Calculated properties

* amorphous In-Ga oxide (In:Ga = 3:1), O atom (bonded to 3 In and 1 Ga at 1.86 to 2.33 Å), defect-free, quenched sample 1: HSE06 on r2SCAN geometries (remark: such values missed their lab check; a learned potential made the glass) C_Q(¹⁷O) -3.31 MHz
* SiF$_{3}$ on (010)-oriented NiSi with a mixed Ni/Si terminating layer (crystal axes chosen so that b < a < c): optB88-vdW//rev-vdW-DF2 (remark: the same calculation in rev-vdW-DF2 missed its lab check) ΔE$_{f}$ (vs. HF(g), SiH$_{4}$(g), H$_{2}$(g)) -4.72 eV